Calculated properties

## F1 Ga1 Se1 (space group P63mc)
PET-MAD-S 1.6 (machine-learned potential) results
softest optical mode frequency at q = 0 (negative if unstable): -66.35 1/cm

## Ge2 O6 Ti1 Zr1 (space group Pm)
MACE-MPA-0 (machine-learned potential) results
softest optical mode frequency at q = 0 (negative if unstable): 88.14 1/cm

## Na1 Se4 Ti1 (space group P21/c), +3% biaxial strain in the (010) plane
PBEsol results
softest optical mode frequency at q = 0 (negative if unstable): 29.04 1/cm

## Hf2 V1 (space group C2/m)
PET-OMat-S (machine-learned potential) results
softest optical mode frequency at q = 0 (negative if unstable): 37.05 1/cm

## Nb3ZrSi2Sn2 (space group P-6m2)
PET-OMat-S (machine-learned potential) results
softest optical mode frequency at q = 0 (negative if unstable): 50.29 1/cm

## Al1 B4 Mn2 W1 (space group Pmmm)
MACE-MPA-0 (machine-learned potential) results
softest optical mode frequency at q = 0 (negative if unstable): 137.3 1/cm

## Fe1 Pd4 Pt4 (space group I4/mmm)
EAM (force field) results
softest optical mode frequency at q = 0 (negative if unstable): 95.61 1/cm

## Ti4B2SnPb (space group P2/m)
MACE-MPA-0 (machine-learned potential) results
softest optical mode frequency at q = 0 (negative if unstable): 52.31 1/cm

## Sr4Rh3P (space group Pmm2)
PBEsol results
softest optical mode frequency at q = 0 (negative if unstable): 35.50 1/cm

## Ag1 H6 Rb1 Si1 (space group P312)
PBEsol results
softest optical mode frequency at q = 0 (negative if unstable): -62.99 1/cm

## Ba2Pt2Pd2Sb3 (space group I-4m2)
PBEsol results
softest optical mode frequency at q = 0 (negative if unstable): 44.57 1/cm

## Cd1 Ga1 P1 Se1 (space group R3m)
PET-OMat-S (machine-learned potential) results
softest optical mode frequency at q = 0 (negative if unstable): 49.75 1/cm